Calculated properties

Formula; Symmetry; Functional; Result
Ba2CuWO6; Cmc21; r²SCAN+U; K0 101 GPa
BiIrBa₃; Cmcm; r²SCAN+rVV10; computed smallest direct gap 0.28 eV